{"compound": "MgZnSnO4", "space_group": "Pmc21", "method": "MACE-MPA-0+D3(BJ) (machine-learned potential)", "ΘD (elastic) [K]": 424.5}
{"compound": "ordered PbS0.5Se0.5(11-20) slab", "space_group": "No. 166", "system": "film 8.6 angstroms in thickness", "method": "DFT (PBEsol)", "valence band maximum below the vacuum level [eV]": 4.77}